DFT-PBEsol run on NaCdF3 (R3c, rhombohedral), on the lattice of NaHgF3 finished: C33 = 59.97 GPa, C44 = 23.95 GPa, VRH Poisson's ratio = 0.299, aggregate compressional wave velocity VP = 4.162 km/s, transverse elastic wave velocity in the polycrystal = 2.229 km/s, θD^el = 300.2 K
DD-r2SCANH run on C6F4I2 (P21/c, monoclinic), -1% biaxial strain in the (001) plane finished: computed bandgap = 5.64 eV
TASK run on SrTaNO2 (P4mm, tetragonal) finished: directionally averaged hole effective mass (harmonic mean) = 0.500 m0
GFN1-xTB (tight binding) run on Ge3Si3C2 (Pmm2, orthorhombic), -3.6% uniaxial strain along [001], other dimensions held finished: ΔE vs. the undeformed cell = 11.91 meV per atom, uniaxial stress (tension positive) = -6.427 GPa